{"compound": "SrSnC", "space_group": "P4/nmm, tetragonal", "method": "HSE12s", "bulk modulus [GPa]": 48}